Simulation summary

We ran LDA on the (010) surface of Sc3In2Se6 (space group C2/m) (5.8 Å film) and found that its calculated energy band gap is 0.00 eV.